Within band alignment in G0W0 (on r2SCAN's bands), the (10-10) surface of Li2(NH3)Te (P3m1) is found to have an IP (G0W0, most stable surface) of 5.32 eV and a depth of the G0W0 quasiparticle conduction band edge below the vacuum level of 0.79 eV.
Within band alignment in G0W0 (on r2SCAN's bands), the (0001) surface of Na2Sr7O8 (P-3m1) is found to have an IP (G0W0, most stable surface) of 3.97 eV and a depth of the G0W0 quasiparticle conduction band edge below the vacuum level of -1.74 eV.
Within band alignment in G0W0 (on r2SCAN's bands), the (001) surface of K3NaMg6Sn2O12 (C2/m) (remark: about 3.7 eV more on a face of like energy) is found to have an IP (G0W0, most stable surface) of 2.94 eV and a depth of the G0W0 quasiparticle conduction band edge below the vacuum level of -3.31 eV.
Within band alignment in G0W0 (on r2SCAN's bands), Zn5SeS4(210) (I-4) is found to have an IP (G0W0, most stable surface) of 7.25 eV.